Calculated properties

ordered In0.4Ga0.4Al0.2Sb in R3m, #160, (11-20) face, 6.8 Å film by r²SCAN => surface energy σ 0.5 J m-2
VCrMo2N4 in P-3m1, #164, (11-20) face, 7.0 Å film by SevenNet-0 (machine-learned potential) => surface energy σ 1.6 J m-2
B2 YIr in Pm-3m, (110) surface, 19.1 Å film by r²SCAN => surface energy σ 1.6 J m-2
CoPtAl2 in P4/mmm, #123, (110) face, 8.5 Å film by GGA-PBE => surface energy σ 1.4 J m-2
K2S in Fm-3m, #225, (111) face, 16.6 Å film by MACE-MPA-0 (machine-learned potential) => surface energy σ 0.2 J m-2
rock-salt YBi in Fm-3m, (110) surface, 11.0 Å film by WC (remark: doubtful: it includes the strain energy of another functional's geometry) => surface energy σ 1.1 J m-2
IrNi2Cu in Pmmm, #47, (110) face, 6.3 Å film by PET-OMat-S (machine-learned potential) => surface energy σ 1.9 J m-2
alpha-MoSi2 in I4/mmm, (001) surface, 3.9 Å film by LDA (VWN) (remark: doubtful: it includes the strain energy of another functional's geometry) => surface energy σ 2.6 J m-2
BN in F-43m, (110) surface, 5.1 Å film by revTPSS => surface energy σ 2.8 J m-2
ordered Hf0.5Ti0.5Si in P2_1/m, #11, (010) face, 5.6 Å film by SevenNet-0 (machine-learned potential) => surface energy σ 1.9 J m-2
ZrO2 in P4_2/nmc, #137, (100) face, 7.2 Å film by GGA-PBEsol (remark: doubtful: it includes the strain energy of another functional's geometry) => surface energy σ 1.1 J m-2 [experimental value: ZrO2 (tetragonal, P42/nmc): mean surface energy 0.9 J/m² (powder, nanostructure, surface enthalpy, nanocrystalline, area from XRD crystallite size, oxide melt solution calorimetry)]
ordered PdGe0.5Si0.5 in Pmn2_1, #31, (100) face, 3.5 Å film by MACE-MPA-0 (machine-learned potential) => surface energy σ 0.9 J m-2